Simulation summary

Calculations on C54-type TiSi2(001) covered by Ag(111) with r2SCAN+rVV10 yield a W_sep of 2.07 J m⁻², an interfacial work of adhesion (bounded above by 2γ of the metal) of 2.07 J m⁻², a wetting angle of 48 degrees and an equilibrium interface separation d_eq of 2.31 Å. With a dielectric-dependent hybrid with spin–orbit coupling, we obtain for the LaAl0.5Sc0.5O3/CaZrO3 interface, coherently strained to (001)-oriented CaZrO3 (remark: this method failed a lab check: barrier for electrons) a conduction-band offset (CaZrO3 minus LaAl0.5Sc0.5O3) of -0.607 eV.